DFT results

compound, space group, system, functional, remark, result
Y3Ru2Al9, Immm, "neutral Y vacancy (17-fold site), 42-atom cell", r2SCAN meta-GGA, -, mean outward shift of the defect site's first shell of neighbours -0.019 Å; largest shift of a host atom 0.060 Å
Cd3Hg2S4Te, Imm2, -, vdW-DF2, doubtful: it includes the strain energy of another functional's geometry, formation energy -0.4 eV/atom